tetragonal MgF2(101)/InSe(0001) [P63/mmc] heterojunction | r²SCAN+rVV10 with HSE06 band edges | valence band offset ΔEv (positive if lower in InSe) -4.64 eV | conduction band offset ΔEc (positive if lower in InSe) 3.87 eV
cubic BaF2(111)/rhombohedral Bi2Se3(0001) interface | r²SCAN+rVV10 | work per unit area to separate the interface into two free surfaces 0.315 J m⁻² | closest atomic contact across the interface 3.33 angstrom | interface dipole potential -0.0702 eV
face-centered cubic Pt(100)/tetragonal BaTiO3(100) interface | r²SCAN+rVV10 | closest atomic contact across the interface 2.10 angstrom | interface dipole potential 1.18 eV
cubic Si1 W3 Zr2 (space group #212), (221)-oriented surface | r2SCAN | surface energy σ 2.68 J m⁻²
monolayer HfS2 stacked on monolayer PtO2 | r²SCAN+rVV10 with HSE06 band edges | conduction band offset ΔEc (positive if lower in PtO2) -0.107 eV
zinc blende ZnS | r2SCAN | magnetization M 0.00 Bohr magnetons per atom
cubic CdS(110)/orthorhombic perovskite BaTiO3(010) heterojunction | r²SCAN+rVV10 with HSE06 band edges | valence band offset ΔEv (positive if lower in BaTiO3) 1.35 eV | conduction band offset ΔEc (positive if lower in BaTiO3) -0.0582 eV
trigonal Sc2C(0001)/α-CaF2(111) interface | r²SCAN+rVV10 | closest atomic contact across the interface 2.22 angstrom | interface dipole potential 2.53 eV